DFT results

Q: What does HSE06 hybrid DFT give for Sn_Ni in B2 NiAl (Pm-3m) (1/16 substitution)?
A: The DOS within ~0.4 eV of E_F is 0.263 states/eV per atom.

Task: estimate the HSE06 hybrid DFT result for Er4Co4B3C (Fmmm).
Answer: DOS within ~0.4 eV of E_F 0.305 states/eV per atom, spin polarisation near the Fermi level 28.68 % and maximum atom-resolved spin moment 2.951 μB

Task: estimate the r2SCAN+SOC result for N_C (site 1 of 3) in Ge2Si3C3 (Pm) (1/12 substitution).
Answer: DOS within ~0.4 eV of E_F 0.162 states/eV per atom

Task: estimate the r2SCAN+SOC result for Ir4MgCd2Si (Amm2).
Answer: DOS within ~0.4 eV of E_F 0.414 states/eV per atom